When CdLaAg2 (space group R-3m) is calculated with r²SCAN (remark: without LO-TO splitting), the highest optical phonon frequency at Γ is 134 cm-1. We ran HSE12s on trigonal V₆N (space group P3̄1m, No. 162) (fixed Ti₆N cell) and found that its D(E) averaged from about 0.2 eV below to about 0.2 eV above EF is 0.798 states/eV per atom.